* Ta$_2$Cr$_4$C$_3$As$_3$ (C2/c): DFT (r2SCAN) ρλ product along the least favorable axis 44.9 ×10⁻¹⁶ Ω m²
* La$_2$ScMg (P4mm): DFT (r2SCAN) ρλ product along the least favorable axis 76.6 ×10⁻¹⁶ Ω m²
* Ti$_3$NiIr$_2$In$_2$Ga (Amm2): DFT (r2SCAN) ρλ product along the least favorable axis 119 ×10⁻¹⁶ Ω m²
* Ta$_2$WGa$_2$ (P4/mbm): DFT (r2SCAN) ρλ product along the least favorable axis 36.8 ×10⁻¹⁶ Ω m²
* Pd$_5$Pb$_3$ (C2/c): DFT (r2SCAN) ρλ product along the least favorable axis 19.6 ×10⁻¹⁶ Ω m²
* Ca$_3$RhIn$_3$Sn$_2$ (P$\bar{6}$2m): DFT (r2SCAN) ρλ product along the least favorable axis 20.5 ×10⁻¹⁶ Ω m²
* TiMnAs$_2$ (P$\bar{3}$m1): DFT (r2SCAN) ρλ product along the least favorable axis 15.1 ×10⁻¹⁶ Ω m², transport spin polarization 22 %
* ZrFe$_5$Ga$_7$ (Imm2): DFT (r2SCAN) ρλ product along the least favorable axis 21.5 ×10⁻¹⁶ Ω m², transport spin polarization 50 %
* ordered Ga$_{0.25}$Al$_{0.75}$ (Pmmm): DFT (r2SCAN) ρλ product along the least favorable axis 5.73 ×10⁻¹⁶ Ω m²
* La$_2$YZrAs$_4$ (P2/m): r²SCAN+rVV10 ρλ product along the least favorable axis 28.3 ×10⁻¹⁶ Ω m²
* ErNiGa$_2$ (Cmcm): DFT (r2SCAN) ρλ product along the least favorable axis 22.7 ×10⁻¹⁶ Ω m²
* Pd2CuAg5 (Pbam): DFT (r2SCAN) ρλ product along the least favorable axis 11.0 ×10⁻¹⁶ Ω m²
* ScNi$_2$Ag (P4/mmm): DFT (r2SCAN) ρλ product along the least favorable axis 66.0 ×10⁻¹⁶ Ω m²
* La3CrIn3Ge2 (P-62m): DFT (r2SCAN) ρλ product along the least favorable axis 57.3 ×10⁻¹⁶ Ω m²
* YRuIrSi2 (I-4m2): DFT (r2SCAN) ρλ product along the least favorable axis 19.1 ×10⁻¹⁶ Ω m²
* TaW7 (R-3m): DFT (r2SCAN) ρλ product along the least favorable axis 12.1 ×10⁻¹⁶ Ω m²